LAK on r²SCAN geometries predicts that an In atom (bonded to 5 O; 3.65 Å from the defect) at an O vacancy (charge 0; the missing O was bonded to 3 In; nearest metals In at 1.9 Å, In at 2.0 Å, In at 3.0 Å, Zn at 3.3 Å and In at 3.6 Å) in amorphous InGaZnO4 of low density (4.75 g/cm³) (remark: such values missed their lab check, which had only other elements; a learned potential made the glass) has a quadrupole coupling C_Q of ¹¹⁵In of 266 MHz.